Calculated properties

Crystal & Case & Theory & Remark & Fermi level above the amorphous ZrO$_2$ VBM at which charge states +1 and -1 have equal formation energy [eV] \\
\hline
interstitial H near the interface of amorphous ZrO2 on amorphous Al2O3 & 4.7 Å into the amorphous Al2O3 from interface 2, bonded to 1 O at charge +1, bonded to 2 Al at charge -1 & TASK & one site in one model; its depth differs with its charge; the same calculation in HSE06 missed its lab check & 3.33 \\